First-principles data

PBEsol run on B4 AlN with 2.08% As occupancy of the anion site, Al₄₈N₄₇As periodic cell, no epitaxial constraint, relaxed lattice finished: static k value perpendicular to the c-axis at fixed strain = 8.50, εzz (static, z ∥ c) at constant strain = 10.25